## SnBi2Te4 (I-4m2)
PBEsol results
E_f: -0.1 eV/atom
measured: SnBi2Te4 (R-3m): formation enthalpy -170.5 kJ/mol (298 K, EMF)

## TiWCo4 (Pmma)
PET-OMat-S (machine-learned potential) results
E_f: -0.1 eV/atom